Computed values

RbSnInBr2Cl4 (C2)
functional: HISS
remark: doubtful: the cell and its end members may not have kept one structure
alloy formation enthalpy from the P312 parent compounds RbSnInCl<sub>6</sub> and RbSnInBr<sub>6</sub>: -0.183 meV atom⁻¹

RbSnInBr<sub>4</sub>Cl<sub>2</sub> (C2, #5)
functional: WC
remark: doubtful: the cell and its end members may not have kept one structure
alloy formation enthalpy from the P312 parent compounds RbSnInCl<sub>6</sub> and RbSnInBr<sub>6</sub>: 0.266 meV atom⁻¹